BeCu$_{2}$GeSSe$_{3}$ in No. 8 by SOGGA => alloy formation enthalpy from the I$\bar{4}$2m parent compounds BeCu$_{2}$GeS$_{4}$ and BeCu$_{2}$GeSe$_{4}$ 3.459 meV per atom